Calculated properties

Calculations on trigonal Al₂Cu (P3̄m1) ((0001) in-plane biaxial strain of +1%) with PBEsol yield a lowest q = 0 optical phonon frequency ν_opt (minus sign if imaginary) of 160.3 1/cm.
With WC, we obtain for orthorhombic SiCO₄ (Cmmm) a conduction-band effective mass of 0.48 m_0.